Computed values

| formula | space group | system | functional | remark | result |
|---|---|---|---|---|---|
| amorphous oxide with a metal composition of In:Ga:Zn = 1:3:2 | - | In atom (bonded to 6 O; 2.68 Å from the defect) at an O vacancy holding two H (charge 0; as two H on metals; the missing O was bonded to 2 Ga and 1 Zn; nearest metals Ga at 1.7 Å, Zn at 2.0 Å, Ga at 2.0 Å, Ga at 3.1 Å and In at 3.4 Å) | LAK on r²SCAN geometries | such values missed their lab check, which had only other elements; a learned potential made the glass | quadrupole coupling C_Q of ¹¹⁵In 319 MHz |
| the gas-phase dissociation AlMe2(NH3) → AlMe2 + NH3 | - | - | ωB97M-V//ωB97X-D3(BJ) | not checked against measurements | bond dissociation energy at 0 K 0.80 eV |
| polar Pca2₁ phase of ZrO₂ with 9.38 cat.% Mn and compensating vacancies on 4.69% of O sites | - | σ = 0, single SQS configuration, Zr₂₉Mn₃O₆₁ | r²SCAN+rVV10 | a more distorted form of the stress-free polar phase is lower | effective coordination number of Mn 5.2; mean bond length of Mn 2.137 Å; effective coordination number of Zr 6.5; mean bond length of Zr 2.137 Å; effective coordination number of O 3.4; mean bond length of O 2.138 Å |
| InGaZnO₄ (amorphous) | - | Ga atom (bonded to 5 O; to 4 O without the defect; 3.34 Å from the defect) at an O vacancy holding two H (charge 0; as two H on metals; the missing O was bonded to 1 Ga and 2 Zn; nearest metals Zn at 1.5 Å, Zn at 2.7 Å, Zn at 2.8 Å, Zn at 3.5 Å and Ga at 3.5 Å) | r2SCAN | such values missed their lab check; a learned potential made the glass; the structure isn't a minimum in HSE06; includes a lasting rearrangement of the glass | quadrupole coupling C_Q of ⁷¹Ga -7.8 MHz; field-gradient asymmetry η 0.59 |
| monoclinic HfO2 | P21/c | Si on Hf's site, charge +1, spin 1/2, about C1 symmetry, nucleus: O with 3 Hf at 2.07 to 2.15 Å, 4.2 Å from the atom with the most spin | DD-PBE0 on HSE06 geometries | - | isotropic ¹⁷O hyperfine coupling a -4.18 MHz; axial ¹⁷O hyperfine coupling b (A∥ = a + 2b) -2.17 MHz; quadrupole coupling eQVzz/h of ¹⁷O -1.13 MHz; net spin on the atom (in its Voronoi cell) 0.011 electrons |
| gas-phase reaction LaCl2(OH) → LaCl2 + OH | - | - | a collision-limit estimate on PBE0-D3(BJ) | not checked against measurements | log10 of an upper bound on the high-pressure rate constant in s⁻¹ (200 °C) -40.8; log10 of an upper bound on the high-pressure rate constant in s⁻¹ (300 °C) -30.7; log10 of an upper bound on the high-pressure rate constant in s⁻¹ (400 °C) -23.6 |
| NH₂NH(ads) → NHNH(ads) + H(ads) on the Ir(111) surface | - | - | r²SCAN+rVV10//rev-vdW-DF2 | not checked against measurements | reaction energy (each species adsorbed separately) 0.28 eV |
| the reaction AlH3Cl* + RuCl3* → RuHCl3* + AlH2Cl* on Al-terminated RuAl(100) | - | - | harmonic transition-state theory on optB88-vdW//rev-vdW-DF2 | the same calculation in rev-vdW-DF2 missed its lab check on barriers; a bond is so stretched that an adsorbate may be little more than its pieces; the barrier may be far too high, as the path may not begin at the reactant's lowest pose; no saddle was found on the path | log10 of the forward rate constant in s⁻¹ (200 °C, per site at unit coverages) 5.7; log10 of the forward rate constant in s⁻¹ (300 °C, per site at unit coverages) 7.3; log10 of the forward rate constant in s⁻¹ (400 °C, per site at unit coverages) 8.4 |